{"formula": "trigonal HfSi4C5", "sg": "P3m1", "xc": "DFT-PBEsol", "min. optical phonon freq. at Γ (imag. as negative) [cm-1]": 21.22, "orientationally averaged electronic relative permittivity ε_r,∞": 9.763, "zero-frequency electronic refractive index (directional average)": 3.125}
{"formula": "orthorhombic Mg2Pd2Al", "sg": "Immm", "case": "uniaxial [001] strain of +1%", "xc": "DFT-r2SCAN", "min. optical phonon freq. at Γ (imag. as negative) [cm-1]": 83.66}